When rhombohedral PtZr₂S₃Se₃ (space group R3) is calculated with DFT-LDA, the E_onset (α = 10 μm⁻¹) is 1.075 eV, the reflectance (589 nm) is 41.90 %, the refractive index at a wavelength of 589 nm is 3.427, the k at 589 nm is 1.999, the refractive index at a wavelength of 193 nm is 1.833 and the k at 193 nm is 1.735.